Calculated properties

rearranged form of amorphous HfO2 with F, then modified (added HF: 1.7 per nm²), recoil ejection of HfF from the surface, outward normal recoil of the entire HfF group, E = 12.23 eV (4 Hf-F + 1 Hf-O bonds to the substrate, Hf depth 1.84 Å from the topmost atom), 1.19 nm² lateral cell, 0 K, 1 trajectory, ejected fragment = kicked atoms + ligands carried along − any that split off by r2SCAN molecular dynamics (remark: may be off, as the trajectory didn't conserve energy well; a learned potential made the glass) → force pulling the departing fragment back (at 191.8 fs) 3.99 eV/Å, force pulling the departing fragment back (at 250.3 fs) 1.59 eV/Å, force pulling the departing fragment back (at 305.8 fs) 3.42 eV/Å, force pulling the departing fragment back (at 368.8 fs) 2.59 eV/Å
clean Al(111) surface after addition of 21.8 F/nm², recoil ejection of AlF from the surface, whole AlF group kicked away from the surface along its normal, ligands shared with neighbours included, 3 Al-Al, 5 Al-F and 1 F-Al surface bonds, Al 1.01 Å below the topmost atom, 0.83 nm² slab cell at 0 K, single trajectory, 12.74 eV recoil, fragment = kicked atoms and clinging ligands, less whatever has broken away by r2SCAN molecular dynamics → force pulling the departing fragment back (at 7.55 fs) 6.99 eV/Å, force pulling the departing fragment back (at 16.08 fs) 4.44 eV/Å, force pulling the departing fragment back (at 25.89 fs) 3.48 eV/Å, force pulling the departing fragment back (at 37.77 fs) 3.81 eV/Å, force pulling the departing fragment back (at 51.24 fs) 0.62 eV/Å, force pulling the departing fragment back (at 67.04 fs) 1.54 eV/Å
H-passivated Si(111) (initially one H per top-layer Si) with HCl added at a coverage of 2.6 nm⁻², recoil ejection of Si from the surface, kick along the outward normal to the Si atom and not to its ligands, which has 1 Si-Si and 3 Si-Cl bonds to the surface or its ligands and lies 0.82 Å below the highest atom, 1.15 nm² cell at 0 K, one trajectory after a recoil of 4.707 eV, the departing fragment being the kicked atoms with any ligands that hung on them, less any that have broken away by r2SCAN molecular dynamics → force pulling the departing fragment back (at 49.21 fs) -0.03 eV/Å
clean Mo(110) surface after addition of 28.6 H/nm², recoil ejection of MoH2 from the surface, kick along the outward normal to the group MoH2 as a whole, which has 6 Mo-Mo and 5 Mo-H bonds to the surface and whose Mo lies 1.59 Å below the highest atom, 0.84 nm² cell at 0 K, one trajectory after a recoil of 6.639 eV, the departing fragment being the kicked atoms with any ligands that hung on them, less any that have broken away by r2SCAN molecular dynamics → force pulling the departing fragment back (at 16.19 fs) 2.55 eV/Å, force pulling the departing fragment back (at 31.59 fs) 2.89 eV/Å, force pulling the departing fragment back (at 49.19 fs) 2.98 eV/Å, force pulling the departing fragment back (at 73.39 fs) 1.84 eV/Å, force pulling the departing fragment back (at 104.42 fs) 1.22 eV/Å, force pulling the departing fragment back (at 145.54 fs) 1.09 eV/Å